a-In–Ga–Zn–O with cation ratio In:Ga:Zn = 2:1:1, O atom (of those within 4 Å) whose 1s level changes most at an O vacancy holding one H (charge -1; with two electrons trapped on metals) | HSE06 on r2SCAN geometries (remark: such values missed their lab check; a learned potential made the glass; most sites may ionize in a larger cell; some sites aren't minima in HSE06; some sites include a lasting rearrangement of the glass; most sites are probably less stable than at charge +1) | mean magnitude of the ¹⁷O quadrupolar coupling constant C_Q over 34 sites: 4.17 MHz | minimum absolute nuclear quadrupole coupling constant C_Q of oxygen-17 among 34 sites: 1.17 MHz | 34-site maximum of the magnitude of C_Q = eQV_zz/h for O-17: 6.36 MHz | standard deviation (1σ) of the magnitude of the ¹⁷O quadrupolar coupling constant C_Q over 34 sites: 1.35 MHz | unsigned ¹⁷O QCC (C_Q), avg. of the 6 O(2 In, 1 Ga) sites: 5.13 MHz | unsigned ¹⁷O QCC (C_Q), avg. of the 3 O(2 In, 1 Zn) sites: 4.96 MHz